Calculated properties

[transition-state theory on rev-vdW-DF2//r2SCAN+rVV10 (no better than guessing on published processes)] pristine Ru(0001) compared to a-SiO2 with a surface OH density of 4.1 per nm², initial uptake of RuO4 after the inhibitor 1,3-dimethylimidazol-2-ylidene (100 Pa; a layer with a one-molecule gap in each cell wherever it stays, which leaves SiO2 with none), precursor pressure of 10 Pa (remark: this method missed its lab check on sticking probabilities; first steps on ideal surfaces, not a film's selectivity; one patch of a glass that a learned potential made; the limits are for a further step that takes 1 s or no time; the slab has a lower form; this approach missed its lab check on selectivity; uptake on Ru(0001) may be too high; uptake on SiO2 may be too high): lower limit of log10 of the uptake rate on Ru(0001) over that on SiO2 (150 °C) = 12.2, lower limit of log10 of the uptake rate on Ru(0001) over that on SiO2 (250 °C) = 10.7, lower limit of log10 of the uptake rate on Ru(0001) over that on SiO2 (350 °C) = 9.6, upper limit of log10 of the uptake rate on Ru(0001) over that on SiO2 (150 °C) = 24.7, upper limit of log10 of the uptake rate on Ru(0001) over that on SiO2 (250 °C) = 23.1, upper limit of log10 of the uptake rate on Ru(0001) over that on SiO2 (350 °C) = 21.9